* orthorhombic Y₂S₂BrI [#25]: HSE06+D3(BJ) electron effective mass 0.64 mₑ
* Ga4S4TeSe [Imm2]: LAK electron effective mass 0.46 mₑ
* orthorhombic magnesium titanium trioxide (MgTiO₃) [#63]: r²SCAN+D3(BJ) electron effective mass 1.19 mₑ
* triclinic MnScAlS₂Se₂ [#1]: BEEF-vdW electron effective mass 2.51 mₑ
* rhombohedral BaPbSSe [#160]: mTASK electron effective mass 0.34 mₑ
* GaAl4As5 [R3m]: GGA-PBEsol electron effective mass 0.09 mₑ
* Tl2ZnF4 [I4/mmm]: HSEsol electron effective mass 0.43 mₑ
* GaAl3As3Sb [Cm]: WC electron effective mass 0.26 mₑ
* tetragonal Ba₂Sr₂As₂O [#139]: DFT-LDA electron effective mass 0.16 mₑ
* Ca2Zn3Se4Te [Imm2]: GGA-PBEsol electron effective mass 0.17 mₑ
* hexagonal NaBeN [#194]: r2SCAN meta-GGA electron effective mass 0.32 mₑ
* tetragonal MgCdF₄ [#109]: mTASK electron effective mass 0.61 mₑ
* monoclinic Cd₂SrWO₆ [#12]: r2SCAN meta-GGA electron effective mass 0.65 mₑ
* cubic Na₃Li₅Te₄ [#215]: GGA-PBEsol electron effective mass 0.24 mₑ
* tetragonal Al₂SiS [#122]: revTPSS electron effective mass 0.32 mₑ
* trigonal SrSbAsO₆ [#149]: GGA-PBEsol electron effective mass 0.41 mₑ
* monoclinic MgScAlHfN₄ [#10]: GGA-PBEsol electron effective mass 0.31 mₑ
* trigonal HfZr₂S₃Se₃ [#156]: TASK electron effective mass 0.68 mₑ
* rhombohedral MgCd₄S₅ [#160]: vdW-DF2 electron effective mass 0.12 mₑ
* rhombohedral NaBrCl₂ [#166]: vdW-DF-cx electron effective mass 0.96 mₑ
* tetragonal CuIn₄AlS₈ [#111]: GGA-PBEsol electron effective mass 0.16 mₑ
* rhombohedral cuprous nitrate (CuNO₃) [#167]: AM05 electron effective mass 2.28 mₑ
* Cs2MgSiS4 [I-42m]: GGA-PBEsol electron effective mass 0.32 mₑ
* monoclinic TlNbO₄ [#13]: HSE12s+SOC electron effective mass 0.84 mₑ
* Cd2HgMg2S5 [R3m]: GAM electron effective mass 0.19 mₑ
* monoclinic CdZn₃Se₂Te₂ [#8]: r2SCAN meta-GGA electron effective mass 0.12 mₑ
* orthorhombic aluminum orthoarsenate (AlAsO₄) [#65]: r2SCAN meta-GGA electron effective mass 0.33 mₑ
* tetragonal Li₂YGaTe₄ [#82]: SCAN+rVV10 electron effective mass 0.57 mₑ
* orthorhombic Zn₅S₂Se₂Te [#44]: GGA-PBEsol electron effective mass 0.11 mₑ
* rhombohedral NaAsSe₂ [#166]: rMGGAC electron effective mass 0.21 mₑ
* trigonal Cd₂BeSSe₂ [#156]: HSE03 electron effective mass 0.16 mₑ
* monoclinic Sr₆S₅Te [#12]: r2SCAN meta-GGA (remark: doubtful) electron effective mass 0.42 mₑ